Simulation summary

Formula; Space group; Case; Theory; Remark; Result
fluorinated wurtzite ZnO(10-10), with 11.9 F per nm²; -; C atom (bonded to 3 H and C) of intact adsorbed EtOH, coverage 0.75 per nm²; HSE06 ΔSCF on r²SCAN+rVV10 geometries; "not checked against measurements; the surface is metastable, as it has a lower form"; C 1s binding energy shift referenced to gas-phase ethanol (C bonded to 3 H and C) 0.17 eV
bare monoclinic HfO2(001); -; "C atom (in CHO2; bonded to H and 2 O) of reacted HCOOH (split into CHO2 (on Hf) and H (on O)), coverage 0.95 per nm²"; r²SCAN ΔSCF on r²SCAN+rVV10 geometries; "not checked against measurements; the surface is metastable, as it has a lower form; other products may be lower; less sure, as electrons probably drifted into a level that the hole pulls down"; "C 1s XPS chemical shift with respect to C bound to H and 2 O in gas-phase HCOOH -0.89 eV; ΔEFS(C 1s) relative to C bonded to H and 2 O in gaseous HCOOH -2.31 eV"
amorphous Al2O3 surface with OH at an areal density of 7.2 nm⁻²; -; "C atom (in C2H5Zn; bonded to 3 H and C) of the adsorbed product of the step O-H* + ZnEt2 → O-ZnEt* + C2H6, adsorption density 0.90 nm⁻²"; PBEsol ΔSCF on r²SCAN+rVV10 geometries; "not checked against measurements; one small patch, and a learned potential made the glass; the surface is metastable, as it has a lower form; the product may have lower forms"; C 1s CLS referenced to C bonded to 3 H and C in the free ZnEt2 molecule -0.36 eV
bare anatase TiO2(101); -; C atom (bonded to 2 H and 2 C) of intact adsorbed EtCOOH, coverage 0.86 per nm²; PBEsol ΔSCF on r²SCAN+rVV10 geometries; not checked against measurements; core-level C 1s binding-energy shift (relative to C bonded to 2 H and 2 C in gaseous EtCOOH) -0.39 eV
0.25 ML O(hcp)/Ru(0001)-(2×2); -; "C atom (in C13H17HfO; bonded to 3 H and C; 3.1 Å above the adsorbate-free surface's top heavy atom) of reacted Hf(MeCp)2Me(OMe) (split into C13H17HfO (on O) and CH3 (on Ru)), adsorption density 0.57 nm⁻²"; r²SCAN ΔSCF on r²SCAN+rVV10 geometries; "not checked against measurements; other products may be lower"; "core-level C 1s binding-energy shift (relative to C bonded to 3 H and C in gaseous Hf(MeCp)2Me(OMe), after adding the adsorbate-free surface's work function) -0.30 eV; initial-state part of the C 1s shift (relative to C bonded to 3 H and C in gaseous Hf(MeCp)2Me(OMe), after adding the adsorbate-free surface's work function) 1.05 eV; final-state (screening) part of the C 1s shift (relative to C bonded to 3 H and C in gaseous Hf(MeCp)2Me(OMe), after adding the adsorbate-free surface's work function) -1.35 eV"
bare Rh(111); -; "C atom (in CO; bonded to O, and to Rh of the surface) of reacted Cr(CO)6 (split into C4CrO4 (on Rh) and 2 × CO (on Rh)), coverage 1.01 per nm²"; r²SCAN ΔSCF on r²SCAN+rVV10 geometries; "not checked against measurements; other products may be lower"; "C 1s CLS with the bare substrate's work function added, vs. gaseous Cr(CO)6 (C site bonded to O and Cr) -2.45 eV; initial-state part of the C 1s shift (relative to C bonded to O and Cr in gaseous Cr(CO)6, after adding the adsorbate-free surface's work function) 0.04 eV; final-state (screening) part of the C 1s shift (relative to C bonded to O and Cr in gaseous Cr(CO)6, after adding the adsorbate-free surface's work function) -2.49 eV"
C; Fd-3m; Be on C's site next to O on C's site, charge 0, atom: C with 3 C at 1.51 to 1.52 Å and 1 Be at 1.63 Å, 1.6 Å from the defect; PBEsol ΔSCF on r²SCAN geometries; "such values missed their lab check; one k-point can split like atoms by about 0.3 eV"; EB(C 1s) − EB(C 1s, perfect crystal) -2.46 eV
SiO2(101) (α-cristobalite, single SiOH: 4.9 nm⁻²); -; "C atom (in C12H21O5Ti; bonded to 3 H and O; one of 2 alike) of the adsorbed product of the step O-Ti(C5Me5)(OMe)2* + O3 → O-Ti(OMe)2(C5Me5O3)* (earlier: Ti(C5Me5)(OMe)3 binds at O-H and loses OMe as MeOH), adsorption density 0.61 nm⁻²"; PBEsol ΔSCF on r²SCAN+rVV10 geometries; "not checked against measurements; the product may have lower forms"; core-level C 1s binding-energy shift (relative to C bonded to 3 H and O in gaseous Ti(C5Me5)(OMe)3) 0.34 eV